Crystal	Case	Functional	Remark	C_Q (e²qQ/h) of ⁶⁷Zn [MHz]	Quadrupolar asymmetry
a-InGaZnO₄ cooled at a rate of 270 × 10¹² K/s	Zn atom (with a share of the trapped electrons; neighbours O at 1.93, 2.02 and 2.24 Å; nearest metal Zn at 2.42 Å; 3.48 Å from the defect) at interstitial H (charge -1; as a hydroxyl; nearest metals In at 2.7 Å, In at 2.8 Å, Ga at 3.2 Å, In at 3.5 Å and Zn at 3.5 Å)	HSE06 on r²SCAN geometries	such values missed their lab check; a learned potential made the glass; it may ionize in a larger cell; metals trap two of the electrons, and in HSE06 such forms are almost never as stable as charge +1	25.8	0.67